Calculated properties

[r2SCAN+rVV10] amorphous HfO2 surface bearing 6.7 OH groups per nm², reaction HfCl4 → HfCl3* + Cl* at a full inhibitor layer of pivalic acid (bound by tBuCOOH + OH* → C5H9O2* + H2O; 3.3 per nm²), slab cell with a surface area of 1.19 nm² (remark: one patch of a glass that a learned potential made): dTS(Hf–O), reacting atoms = 1.99 Å, shorter of the two reacting Cl-Hf distances at the TS = 2.69 Å, longer reacting Cl-Hf distance at the transition state = 3.49 Å